Simulation summary

## Cu2ZnBr4 (space group I-42m)
vdW-DF-cx results
energy of formation: -0.65 eV per atom

## Al1 Cu2 Ti1 (space group F-43m)
r2SCAN results
lowest optical phonon at the zone centre (negative if imaginary): 170.4 cm⁻¹
electron-phonon coupling constant λ: 0.414
electrons' mean free path at 300 K: 4.304 nm